DFT results

Within MACE-MPA-0 (machine-learned potential), SmMgPO (R-3m) is found to have a bulk modulus of 96 GPa.

CaLa2GeO6 (R-3) was studied in DFT-PBEsol, where its bulk modulus equals 133 GPa.

MnGe3SSe3 (Cm) was studied in PET-OMat-S (machine-learned potential) (remark: not the ground state), where its bulk modulus equals 36 GPa.

KIrTe<sub>2</sub> (potassium iridium telluride) (P-3m1) was studied in SevenNet-0 (machine-learned potential), where its bulk modulus equals 42 GPa.

Ti2MoCu (Fm-3m) was studied in PET-OMat-S (machine-learned potential), where its bulk modulus equals 144 GPa.

Within MACE-MPA-0 (machine-learned potential), intermetallic Fe<sub>2</sub>AgMg<sub>3</sub> (P4/mmm) is found to have a bulk modulus of 73 GPa.

Within PET-OMat-S (machine-learned potential), intermetallic PdAu<sub>6</sub>Al (I4/mmm) is found to have a bulk modulus of 133 GPa.

SrBiFeTiO6 (R3) was studied in PET-OMat-S (machine-learned potential) (remark: not the ground state), where its bulk modulus equals 105 GPa.